Crystal	Symmetry	System	Functional	Remark	Result
Ca(Ni0.25Co0.75)2Ge2	I4/mmm	substitutionally disordered alloy	DFT-r2SCAN	-	average nickel–germanium nearest-neighbour (NN) separation 2.34 angstrom; average cobalt–germanium nearest-neighbour (NN) separation 2.32 angstrom
Te2O3F2	P-1	interstitial Te	r2SCAN+rVV10 with HSE06 band edges	further charges may be stable	(4+/6+) defect level above the top of the valence band 0.96 eV; (4+/6+) defect level below the bottom of the conduction band 3.70 eV; (2+/4+) defect level above the top of the valence band 1.63 eV; (2+/4+) defect level below the bottom of the conduction band 3.03 eV; (0/2+) defect level above the top of the valence band 2.33 eV; (0/2+) defect level below the bottom of the conduction band 2.33 eV
L12 NiPt3	-	isolated Pd solute atom	DFT-r2SCAN	it replaces Ni; with a chemical potential of -0.31 eV for the replaced atom	ΔH_sol (elemental solute reference) -0.07 eV
Mg5ZnO6	C2/m	(111) face, Mg2O2-terminated, with MgZnO2 beneath, from the bulk band edges	DFT-HSE06	-	EA 0.46 eV
bismuth copper oxytelluride	P4/nmm	(101) face, Te-terminated, with CuO beneath	DFT-r2SCAN	-	specific surface energy 0.46 J/m2
Ca6TaO8	Fm-3m	-	DFT-r2SCAN	-	calculated band-gap energy 0.00 eV
ordered Hf0.5Ti0.5O2	P-1	(010) face, O-terminated, with O and Ti beneath	DFT-r2SCAN	-	outward displacement of the outermost O atoms relative to the slab centre -0.07 angstrom
ScB9N	R-3m	isolated Co solute atom	DFT-r2SCAN	it replaces Sc	ΔH_soln (at solute saturation) 0.91 eV; volume change -1.2 Å³ per solute atom; solute magnetic moment 1.8 μB